* O2 adsorbed on fluorinated wurtzite ZnO(0001), with 5.6 bridging F per nm², coverage 0.92 per nm², intact: r2SCAN+rVV10 (remark: the slab has an unscreened polarization field) minimum O-Zn distance between adsorbate O and surface Zn 2.57 Å, largest change in d(O–O) from the free to the adsorbed molecule 0.003 Å